Calculated properties

compound, system, theory, remark, O 1s XPS binding energy shift (initial-state approximation) referenced to the mean of all O sites in the defect-free film [eV], initial-state O 1s core-level binding energy shift relative to the same atom in the defect-free structure [eV]
amorphous In-Ga oxide (In:Ga = 1:2), "O atom (bonded to 1 In and 2 Ga; 3.69 Å from the defect) at an O vacancy (charge +2; the missing O was bonded to 2 In and 2 Ga; nearest metals Ga at 2.3 Å, In at 2.4 Å, Ga at 2.4 Å, In at 2.4 Å and Ga at 3.3 Å)", r2SCAN, "not checked against measurements; a learned potential made the glass; without the cell's charged background, about 0.2 eV higher per unit of positive charge; with the core hole its sign may differ", 0.21, 0.12
amorphous In-Ga-Zn oxide (In:Ga:Zn = 2:1:3), "O atom (bonded to 1 Ga and 3 Zn; 2.59 Å from the defect) at an O vacancy holding one H (charge -1; as H on metal; the missing O was bonded to 1 In and 2 Zn; nearest metals Zn at 1.2 Å, In at 1.8 Å, Zn at 2.0 Å, Zn at 3.2 Å and Zn at 3.3 Å)", r2SCAN, "not checked against measurements; a learned potential made the glass; it may ionize in a larger cell; metals trap two of the electrons, and in HSE06 such forms are almost never as stable as charge +1; without the cell's charged background, about 0.2 eV higher per unit of positive charge; with the core hole its sign may differ", 0.54, 0.03
amorphous In-Ga-Zn oxide (In:Ga:Zn = 1:4:1), "O atom (bonded to 2 Ga and 1 Zn; 3.87 Å from the defect) at an O vacancy holding two H (charge +2; as one H on metal and a hydroxyl; the missing O was bonded to 1 In, 1 Ga and 1 Zn; nearest metals Ga at 2.1 Å, Zn at 2.2 Å, In at 2.7 Å, Ga at 2.8 Å and Zn at 3.1 Å)", r2SCAN, "not checked against measurements; a learned potential made the glass; without the cell's charged background, about 0.2 eV higher per unit of positive charge; with the core hole its sign may differ", 0.53, 0.11
amorphous In-Zn oxide (In:Zn = 1:2), "O atom (bonded to 1 In and 4 Zn; to 1 In and 3 Zn without the defect; 2.89 Å from the defect) at an O vacancy holding one H (charge +1; as H on metal; the missing O was bonded to 1 In and 3 Zn; nearest metals Zn at 1.9 Å, Zn at 2.0 Å, In at 2.3 Å, Zn at 2.6 Å and Zn at 3.4 Å)", r2SCAN, "not checked against measurements; a learned potential made the glass; without the cell's charged background, about 0.2 eV higher per unit of positive charge; with the core hole its sign may differ", 0.42, -0.25
a-Ga-Zn-O (cation ratio Ga:Zn = 1:2), "O atom (bonded to 1 Ga and 3 Zn; 3.34 Å from the defect) at an O vacancy (charge 0; the missing O was bonded to 1 Ga and 3 Zn; nearest metals Ga at 1.4 Å, Zn at 2.0 Å, Zn at 2.4 Å, Zn at 2.5 Å and Ga at 3.4 Å)", r2SCAN, not checked against measurements; a learned potential made the glass; includes a lasting rearrangement of the glass; with the core hole its sign may differ, 0.20, -0.02
a-Ga-Zn-O (cation ratio Ga:Zn = 2:1), "O atom (bonded to 2 Ga and 1 Zn; 3.51 Å from the defect) at interstitial H (charge -1; as a hydroxyl; nearest metals Ga at 2.5 Å, Ga at 2.5 Å, Ga at 2.6 Å, Ga at 3.0 Å and Ga at 3.1 Å)", r2SCAN, "not checked against measurements; a learned potential made the glass; metals trap two of the electrons; includes a lasting rearrangement of the glass; without the cell's charged background, about 0.2 eV higher per unit of positive charge; with the core hole its sign may differ", -0.06, 0.19
a-In-Ga-O (cation ratio In:Ga = 2:1), "O atom (bonded to 1 In and 2 Ga; 3.73 Å from the defect) at interstitial H (charge +1; as a hydroxyl; nearest metals In at 2.3 Å, In at 2.6 Å, In at 2.7 Å, In at 2.7 Å and Ga at 3.0 Å)", r2SCAN, "not checked against measurements; a learned potential made the glass; without the cell's charged background, about 0.2 eV higher per unit of positive charge; with the core hole its sign may differ", -0.03, 0.07
a-Ga-Zn-O (cation ratio Ga:Zn = 5:1), "O atom (bonded to 3 Ga; 3.60 Å from the defect) at an O vacancy with one H 2.1 Å away (charge -1; as H on metal; the missing O was bonded to 3 Ga; the metals nearest to the vacant site are Ga at 1.5 Å, Ga at 1.6 Å, Ga at 2.1 Å, Ga at 3.2 Å and Zn at 3.3 Å)", r2SCAN, "not checked against measurements; a learned potential made the glass; metals trap two of the electrons; without the cell's charged background, about 0.2 eV higher per unit of positive charge; with the core hole its sign may differ", -0.03, 0.11